When a neutral Se-on-Ge antisite (site 6 of 6) in Ge6SSe4Te (space group P1) (24-atom cell) is calculated with r²SCAN (remark: doubtful: it relaxed to a cell whose proportions differ from the given one's by over 8%), the calculated energy separation between the highest filled and lowest empty states is 0.000 eV.